Calculations on a neutral Ta vacancy in TaW₄Ir₅ (P4/mmm) (40-atom supercell) with r²SCAN yield a DOS near EF (about ±0.4 eV) of 0.543 states/eV per atom.